Simulation summary

Compound & Space group & Theory & Result \\
\hline
rubidium ferrite (RbFeO$_{2}$) & P2$_{1}$2$_{1}$2$_{1}$ & r2SCAN+U & net spin moment 0.0 Bohr magnetons per atom \\
Mn2 O6 Os1 Sc1 & R3 & r2SCAN+U & atomic volume 11 A^3/atom \\